| formula | system | method | Wiberg bond order from In to the ligand's O | lowest Wiberg bond order from In to water | highest Wiberg bond order from In to water |
|---|---|---|---|---|---|
| [In(NO3)(H2O)5]²⁺ dissolved in water | octahedral, singlet, ligand bound by 1 O; ligand, in any protonation state: nitrate | ωB97M-V/SMD//B3LYP-D4 with no outer waters | 0.37 | 0.32 | 0.33 |